Simulation summary

Mo-site Sn in free-standing 2H-MoSe$_2$ single layer by r2SCAN+rVV10 + SOC (remark: such values missed their lab check) → trap level E$_t$ − E$_v$ (+1/0) 0.08 eV, trap depth E$_c$ − E$_t$ (+1/0) 1.39 eV, vacuum-referenced (+1/0) charge transition level -5.40 eV, trap level E$_t$ − E$_v$ (0/-1) 0.81 eV, trap depth E$_c$ − E$_t$ (0/-1) 0.66 eV, vacuum-referenced (0/-1) charge transition level -4.67 eV
gaseous MgH2⁺, doublet, in loosely held pieces, cation of: magnesium dihydride by ωB97X-D3(BJ) → E$_{ZPE}$ 0.317 eV
Ti on Se's site in free-standing monolayer 1T-PtSe2 by HSE06 hybrid DFT (remark: depends on the cell's size; the same atoms are lower as another defect; a hybrid suits the metal reservoir poorly; a lower bound, as the guest's own compounds aren't counted; not checked against measurements) → Pt-rich formation energy for charge state q = 0, with titanium supplied from its hcp metal -0.14 eV, Se-rich formation energy for charge state q = 0, with titanium supplied from its hcp metal 0.63 eV
bare TiO$_2$ anatase (101) surface, surface O atom (bonded to 3 Ti, and to Hf of the adsorbate; 1.2 Å below the adsorbate-free surface's top heavy atom; one of 2 alike) beside the adsorbed product of the step HfCl3* → HfCl2* + Cl* (earlier: HfCl4 dissociates at its bond to Cl), coverage 0.86 per nm² by r2SCAN ΔSCF on r2SCAN+rVV10 geometries (remark: its lab check passed, but had no case like this; the product may have lower forms) → E$_B$(O 1s) (adsorbate-free surface E$_{vac}$ = 0, calibrated to one experimental line) 535.84 eV, ΔBE(O 1s) vs. the substrate peak 0.26 eV, initial-state O 1s chemical shift referenced to the substrate signal 0.03 eV, final-state contribution to the O 1s core-level shift relative to the substrate peak 0.23 eV
loss of NH$_2$ from gas-phase GeH$_2$(NH$_2$)$_2$⁺ to form GeH$_2$(NH$_2$)⁺ by ωB97M-V//ωB97X-D3(BJ) (remark: not checked against measurements) → dissociation energy at 0 K 1.68 eV
an adlayer of atomic O on Si-terminated PtSi(011) (axes b < a < c), 1.58 nm² cell by rev-vdW-DF2 (remark: the surface itself rearranges; lies above a mixture of thinner and denser layers in rev-vdW-DF2; may be far too high, as forms that rebuild the surface were set aside) → eΦ at an adsorbate coverage of 10.1 per nm² 6.19 eV, average net Bader charge on each adsorbate at 10.1 nm^-2 -1.46 e
silicon, W$_{\mathrm{i}}$ migration, path: the lowest for long-range travel, charge +1 by HSE06 hybrid DFT (remark: a change of spin could lower the barrier; the same calculation in r2SCAN missed its lab check) → lowest eigenvalue of the saddle-point elastic dipole tensor relative to the orientation-averaged ground state (positive for lattice expansion) 6.8 eV, middle eigenvalue of ΔP = P$_{saddle}$ − ⟨P$_{ground}$ state⟩, with ⟨ ⟩ the average over orientations (positive for lattice expansion) 6.8 eV, largest principal value of the saddle-point elastic dipole tensor relative to the orientationally averaged ground-state dipole tensor (positive for lattice expansion) 7.7 eV
second transition state in the aqueous cleavage of the Si-O bond of Si(OSiH3)2(CH3)-OSiH3 (a cluster model of a low-k organosilicate) by water (helped by NH4⁺), 3 further explicit waters, etchant at 1 mol/L, associative path; at this point: Si-O breaks and H transfer by B3LYP-D4/C-PCM → r(Si–O_leaving) 1.898 Å, magnitude of the unstable-mode frequency 176 1/cm
a-In–Ga–Zn–O with cation ratio In:Ga:Zn = 3:1:2, In atom (bonded to 6 O; 3.12 Å from the defect) at interstitial H (charge -1; as a hydroxyl; nearest metals Zn at 2.4 Å, Zn at 2.4 Å, In at 2.6 Å, In at 2.7 Å and In at 2.9 Å) by r2SCAN meta-GGA (remark: not checked against measurements; a learned potential made the glass; the structure isn't a minimum in HSE06; it may ionize in a larger cell; metals trap two of the electrons, and in HSE06 such forms are almost never as stable as charge +1; includes a lasting rearrangement of the glass; without the cell's charged background, about 0.2 eV higher per unit of positive charge; with the core hole its sign may differ) → In 1s binding energy shift in the initial-state approximation, relative to the In mean in the pristine film -0.10 eV, defect-induced initial-state shift in the In 1s binding energy of the same atom -0.32 eV
amorphous InGaZnO$_4$ (a-InGaZnO$_4$), In atom (bonded to 5 O; 3.47 Å from the defect) at an O vacancy (charge 0; the missing O was bonded to 2 Ga and 1 Zn; nearest metals Ga at 1.1 Å, Zn at 2.1 Å, Ga at 2.8 Å, Ga at 3.0 Å and Ga at 3.2 Å) by LAK on r2SCAN geometries (remark: such values missed their lab check, which had only other elements; a learned potential made the glass) → nuclear quadrupole interaction constant C_Q(¹¹⁵In) -140 MHz
CH$_3$CH$_2$OH* + F* → CH$_3$CH$_2$O* + HF* on W(110) by RPBE//rev-vdW-DF2 (remark: not checked against measurements) → Δ$_r$E for separately adsorbed species 0.19 eV
amorphous Ga$_2$O$_3$ (a-Ga$_2$O$_3$), O atom (neighbours Ga at 1.87 Å (which has 4 O), Ga at 1.88 Å (5 O), Ga at 1.92 Å (3 O); 2.99 Å from the defect) at an O vacancy (charge +1; the missing O was bonded to 3 Ga; nearest metals Ga at 1.7 Å, Ga at 2.0 Å, Ga at 2.3 Å, Ga at 3.1 Å and Ga at 3.2 Å) by LAK on r2SCAN geometries (remark: not checked against measurements; a learned potential made the glass; this form is never the stable one in HSE06) → ¹⁷O isotropic hfcc -62.4 MHz, ¹⁷O hyperfine tensor eigenvalue closest to zero -50.0 MHz, ¹⁷O hyperfine principal value (intermediate in magnitude) -50.4 MHz, largest-magnitude ¹⁷O A-tensor principal component -86.7 MHz
adsorbed CH$_3$ on Si-terminated NiSi$_2$(111) by detailed balance with unit sticking on rev-vdW-DF2 (remark: this method missed its lab check on binding energies) → log₁₀ of the desorption rate coefficient in s⁻¹ at 200 °C -11.1, log₁₀ of the desorption rate coefficient in s⁻¹ at 300 °C -6.4, log₁₀ of the desorption rate coefficient in s⁻¹ at 400 °C -3.1
two-atom system of uncharged Rb and Au in free space, lowest electronic state found, head-on collision, by centre-of-mass energy by scalar-relativistic Hartree-Fock (remark: not checked against measurements) → minimum interatomic separation R$_{min}$ in a collision at 1000 eV 0.714 Å, minimum interatomic separation R$_{min}$ in a collision at 3000 eV 0.521 Å
bare (111)-oriented iridium surface, intact adsorbed Ta(NMe2)5, coverage 0.98 per nm² by r2SCAN on r2SCAN+rVV10 geometries (remark: partly dissociated, with a bond stretched by over 18%) → surface work function in the presence of the adsorbate 3.49 eV
extra O atom at an interstitial site near the amorphous HfO$_2$/amorphous InGaZn$_4$O$_7$ interface, 2.8 Å into the amorphous InGaZn4O7 from interface 1, bonded to 1 In + 1 O + 1 Zn at charge +1, bonded to 1 Ga + 3 Zn at charge -2 by HSE06 hybrid DFT (remark: one site in one model; its depth differs with its charge) → net spin moment, q = -2 0.00 Bohr magnetons, d(O–Zn), shortest bond of the O atom, q = -2 1.926 Å, q$_{IAO}$(O), charge state -2 -1.21 e